| Formula | Symmetry | Case | Functional | Remark | Result |
|---|---|---|---|---|---|
| N2 on clean monoclinic HfO2(001) | - | coverage 0.95 per nm², intact | r2SCAN+rVV10 | the surface is metastable, as it has a lower form | adsorption energy (negative if bound) -0.43 eV |
| tetragonal BaTiO3 | P4mm | Pt on Ba's site | DD-RSH-CAM | the perfect host is probably unstable at 0 K | minimum Pt–O interatomic distance in charge state +6 1.91 Å; Pt displacement from the ideal lattice site, charge state +6 0.95 Å; minimum Pt–O interatomic distance in charge state +5 1.92 Å; Pt displacement from the ideal lattice site, charge state +5 0.92 Å; minimum Pt–O interatomic distance in charge state +1 1.91 Å; Pt displacement from the ideal lattice site, charge state +1 1.44 Å |
| hexagonal Hf | P6_3/mmc | cleavage along the (10-11) plane, cut between atomic planes 2.02 Å apart | RPBE on rescaled r2SCAN geometries | not checked against measurements; may be of another magnetic state | work of cleavage into two relaxed (1×1) surfaces 3.34 J m⁻²; unrelaxed work of separation (both surfaces combined) 3.46 J m⁻²; peak cohesive stress in unrelaxed cleavage, approximated by the stress at r2SCAN's peak-stress opening 15.5 GPa |
| fluorinated m-ZrO2(-111) with 18.0 F/nm² | - | reaction Zr(acnac)2* + 2 F* → Zr vacancy + ZrF2(acnac)2(g) (acnac = 4-iminopent-2-en-2-olate) at a top Zr atom (originally bonded to 6 F; already out on the surface, 6.4 Å from its lattice site), in a rebuilt form of the surface, 1.33 nm² cell | ωB97M-V//r2SCAN+rVV10 | not checked against measurements; includes a rearrangement of the surface; the surface has many rebuilt forms, and lower ones may exist; the surface is metastable, as it has a lower form | etch product desorption energy 4.14 eV |
| bare Nb(110) | - | ordered monolayer of the thiol C12H26S (R-SH → RS* + ½ H2, R = dodecyl), 4.34 molecules per nm², 1 per cell | rev-vdW-DF2 | not checked against measurements | reaction energy per molecule relative to the uncoated surface and gas-phase molecules (negative = favorable) -3.69 eV; area-normalised energy of reaction between the uncoated substrate and the vapour (negative when exothermic) -16.0 eV/nm²; WF of the uncoated surface 4.68 eV |
| (2×1)-reconstructed Si0.5Ge0.5(100) surface with each dimer atom terminated by one hydrogen atom | - | etch step (*Ge)(*Si)(*SiH)Ge(OH) + H2O(g) + H2O(g) → (*Ge)(*SiH)Ge(OH)2 + *SiH + H2O(g) (H2O breaking the Ge-Si back bond, with a second H2O as the proton's relay), at the Ge that starts bonded to O at 1.81, Si at 2.40, Si at 2.48 and Ge at 2.45 Å, whose 2.40 Å bond breaks, 1.22 nm² cell | RPBE//r2SCAN+rVV10 | not checked against measurements; one random arrangement of the alloy | co-adsorption energy of the two reactant molecules (negative if bound) -0.10 eV; reaction energy from separated reactants to separated products 0.71 eV; energy of the adsorbed products relative to the separated reactants 0.72 eV; energy required to desorb the volatile reaction product -0.01 eV |
| hydrogen interstitial (H_i) in amorphous SnO2 | - | Fermi level at the conduction band minimum, against ½H2 | DD-PBE0 | a learned potential made the glass; the activation energy is too high, to judge by measurements on In-Ga-Zn oxides | SD over samples of E_f,min + E_m,LR, q = +1 0.16 eV |
| polar Pca2₁ phase of Hf0.5Zr0.5O2 with 6.25 cat.% Er and compensating vacancies on 1.56% of O sites | - | (111) film at 0% biaxial strain, one quasi-random Hf15Zr15Er2O63 cell, uniform polarization reversal through the tetragonal structure | LDA | the same calculation in r2SCAN+rVV10 missed its lab check; real films switch at far lower fields | intrinsic switching field from the maximum slope of the energy path, forward 9.6 MV/cm; E_c (intrinsic, max. path slope, backward) 8.9 MV/cm |
| monoclinic ZrO2 | - | substitutional Ti on the Zr site paired with substitutional N on the O site (Ti_{Zr}–N_{O}), charge +3, on the O site with 3 Zr at 2.05 to 2.16 Å, atom: N with 2 O at 1.44 to 1.46 Å, 1 Ti at 1.99 Å and 2 Zr at 2.49 to 2.84 Å, part of the defect | r2SCAN ΔSCF | such values missed their lab check | N 1s BE shift referenced to the nitrogen-on-oxygen defect with charge -1 6.40 eV; initial-state component of the N 1s XPS chemical shift, referenced to nitrogen substituting for oxygen in the -1 charge state 5.82 eV; final-state screening term in ΔE_B(N 1s) relative to N_O(q = -1) 0.58 eV |
| protolysis of Rh(Me-amd)(CO)2 by N2H4 in the gas phase, giving Rh(NH2NH)(CO)2 and HMe-amd | - | HMe-amd: N,N'-dimethylacetamidine, Me-amd: N,N'-dimethylacetamidinate | transition-state theory with Eckart tunneling on r2SCAN-D4//ωB97X-D3(BJ) | the same calculation in ωB97M-V missed its lab check on rates; overstated, as the saddle lies below the reactants | log₁₀ of the second-order rate constant (cm³ molecule⁻¹ s⁻¹) in the infinite-pressure limit at 100 °C -12.7; log₁₀ of the second-order rate constant (cm³ molecule⁻¹ s⁻¹) in the infinite-pressure limit at 200 °C -11.8; log₁₀ of the second-order rate constant (cm³ molecule⁻¹ s⁻¹) in the infinite-pressure limit at 300 °C -12.0; log₁₀ of the second-order rate constant (cm³ molecule⁻¹ s⁻¹) in the infinite-pressure limit at 400 °C -12.4 |
| amorphous gallium zinc oxide with an atomic Ga:Zn ratio of 1:1 | - | Zn atom (with a share of the trapped electrons; neighbours O at 1.92, 2.04 and 2.14 Å; nearest metal Ga at 2.35 Å; 2.36 Å from the defect) at an O vacancy holding one H (charge -1; as H on metal; the missing O was bonded to 2 Ga and 1 Zn; nearest metals Ga at 1.8 Å, Ga at 1.8 Å, Zn at 2.4 Å, Zn at 3.0 Å and Zn at 3.3 Å) | r2SCAN ΔSCF | not checked against measurements; a learned potential made the glass; metals trap two of the electrons; without the cell's charged background, about 0.2 eV higher per unit of positive charge | ΔE_B(Zn 2p) with respect to the pristine-film Zn average -0.06 eV |
| α-Al2O3 | - | Al vacancy paired with substitutional Ca on the Al site (V_{Al}–Ca_{Al}), charge -3, spin 1/2, about C1 symmetry, nucleus: O with 3 Al at 1.79 to 1.91 Å, 2.2 Å from the atom with the most spin | r2SCAN on HSE06 geometries | in a test radical the isotropic part was over 25% off the all-electron value | isotropic hyperfine parameter a for ¹⁷O -70.1 MHz; anisotropic part b of the ¹⁷O hyperfine interaction (A∥ = a_iso + 2b) -41.4 MHz |
| anatase TiO2 | I4_1/amd | substitutional Ni on the Ti site (Ni_{Ti}), charge -2, spin 1, about D2d symmetry, nucleus: Ti with 6 O at 1.83 to 2.00 Å, 3.74 Å from the atom with the most spin, mean of 4 alike | r2SCAN on HSE06 geometries | not checked against measurements | ⁴⁷Ti quadrupolar coupling constant -21.8 MHz |
| gaseous CoHCl | - | name: chlorohydridocobalt | binary-encounter-Bethe (BEB) theory on G0W0 levels//ωB97X-D3(BJ) | not checked against measurements | electron-impact total ionization cross section (TICS) at 12 eV 0.177 Å²; electron-impact total ionization cross section (TICS) at 15 eV 1.18 Å²; electron-impact total ionization cross section (TICS) at 20 eV 2.84 Å²; electron-impact total ionization cross section (TICS) at 30 eV 5.01 Å²; electron-impact total ionization cross section (TICS) at 50 eV 6.78 Å²; electron-impact total ionization cross section (TICS) at 70 eV 7.21 Å² |
| rearranged bare (0001)-oriented beta-Si3N4 surface that has adsorbed 9.3 × 10¹⁴ HF molecules/cm² | - | reaction HF(g) → HF(surface, split or whole), 1.50 nm² cell | HSE06//r2SCAN+rVV10 | not checked against measurements; a rebuilt layer, which a real surface needn't reach; its edge-sharing tetrahedra may be unusually reactive | cumulative average reaction energy up to this coverage, starting from zero -2.85 eV; mean energy of reaction for raising the coverage from 6.0 per nm² to this value -0.88 eV |
| AlH(CH3) adsorbed on Al/Ni-terminated NiAl(110) precovered with 3.0 (EtCp) per nm² | - | 1.64 nm² cell | optB88-vdW//rev-vdW-DF2 | the same calculation in rev-vdW-DF2 missed its lab check on clean surfaces; an adsorbed state may be short-lived | energy of formation from Al(s) and CH4(g) 0.06 eV |
| 4H-SiC | - | H at an interstitial site paired with substitutional Ti on the Si site (H_{i}–Ti_{Si}), 4H polytype, charge -1, on the Si site with 4 C at 1.88 to 1.89 Å, atom: Si with 4 C at 1.86 to 1.92 Å, 1.9 Å from the defect | PBEsol ΔSCF on r2SCAN geometries | such values missed their lab check; the frozen core may make Si's shifts 10 to 20% too large | Si 2p core-level shift relative to the same site in the perfect crystal -0.45 eV; Si 2p core-level shift with respect to the site-averaged pristine bulk value -0.47 eV |
| near-interface Si dangling bond with one Si–Si and two Si–O back bonds in a stack of SiO2 on Si0.75Ge0.25(110) coherently strained to Si | - | 1.4 Å into the amorphous SiO2 from interface 1, total charge 0, reaction: Si-F + H2O → Si-OH + HF | r2SCAN+rVV10 | one path at one site in one model; an end point may not be fully relaxed; more than one step, with one saddle converged; not checked against measurements | energy at the top of the reaction barrier, taking the isolated uncharged passivated site plus H2O in vacuum as zero 0.88 eV |
| Si | Fd-3m | Se on Si's site at the 90° Shockley partial, Burgers vector 1/6⟨112⟩, line along ⟨110⟩, glide plane (111), core structure: glide set, with the single-period reconstruction, one defect per 15.4 Å of line | HSE06 on r2SCAN geometries | not checked against measurements | most stable charge state at the dislocation core with the Fermi level at mid-gap 0.00 e; ground-state charge of the defect in bulk material away from the dislocation, E_F at the middle of the band gap 1 e; Fermi level above the bulk VBM at which the defect at the core changes between charge states +1 and 0 0.43 eV; charge transition level ε(+2/+1) in the bulk, relative to the VBM 0.56 eV; charge transition level ε(+1/0) in the bulk, relative to the VBM 0.92 eV |
| adsorbate-free wurtzite-structure ZnO(10-10) | - | ordered monolayer of the thiol C11H25NS (R-SH → RS* + H*, R = 11-aminoundecyl, H* on a surface anion), 2.98 molecules per nm², 1 per cell | rev-vdW-DF2 | not checked against measurements | reaction energy per molecule relative to the uncoated surface and gas-phase molecules (negative = favorable) -2.83 eV; area-normalised energy of reaction between the uncoated substrate and the vapour (negative when exothermic) -8.4 eV/nm² |
| borosilicate glass with four B to 15 Si (modelled as Si30B8O72) | - | one triplet O2 molecule, at one cell's bottleneck, in a ring of 6 Si, 2 B and 8 O atoms, centred 2.05 Å from the nearest atom of the undisturbed glass, closest contact O to O 2.43 Å | PBE0-D3(BJ) on r2SCAN+rVV10 geometries | not checked against measurements; the glass is a bond-switching model; the search can miss sites where the gas takes an electron or reacts | permeation barrier (highest point on the lowest-barrier path through the glass, relative to the free gas) 0.96 eV; diffusion barrier (highest point on the lowest-barrier path through the glass, relative to the lowest-energy site) 1.18 eV |
| monoclinic Ga2O3 | - | substitutional Rh on the Ga site (Rh_{Ga}), octahedral Ga site, neutral, 1e20 defects/cm³, axes b < c < a | PBEsol (partly with r2SCAN force constants) + T-matrix and Boltzmann transport | the same calculation in r2SCAN missed its lab check | lattice thermal conductivity κ_lat in the [100] direction at 300 K 12.3 W m⁻¹ K⁻¹; κ_L along b at 300 K 20.5 W m⁻¹ K⁻¹; lattice thermal conductivity κ_L along c* at 300 K 16.2 W m⁻¹ K⁻¹ |
| amorphous gallium zinc oxide with an atomic Ga:Zn ratio of 1:2 | - | O atom (bonded to 2 Ga and 1 Zn; 2.32 Å from the defect) at interstitial H (charge -1; as a hydroxyl; nearest metals Ga at 2.3 Å, Zn at 2.4 Å, Ga at 2.6 Å, Ga at 2.7 Å and Zn at 2.8 Å) | r2SCAN | such values missed their lab check; a learned potential made the glass; it may ionize in a larger cell; metals trap two of the electrons, and in HSE06 such forms are almost never as stable as charge +1 | C_Q(¹⁷O) 4.19 MHz; η_Q 0.88 |
| SiO2(101) (α-cristobalite, 4.9 single silanols/nm²) | - | band of the O-H stretch of hydrogen-bonded OH bonded to Ta (one mode per cell) at the reacting site after the step Ta-O-H* + HfCl4 → Ta-O-HfCl3* + HCl (earlier: TaCl5 binds at O-H and loses Cl as HCl, then H2O replaces the grafted group's Cl with OH, releasing HCl (four times)), 1.6 nm² cell | r2SCAN+rVV10 | the product may have lower forms | mean length of the bonds involved in the stretch 0.979 Å; longitudinal interatomic force constant (Cartesian IFC) of the bond 41.0 eV/Å²; hydrogen-to-oxygen distance in the hydrogen bond 1.79 Å |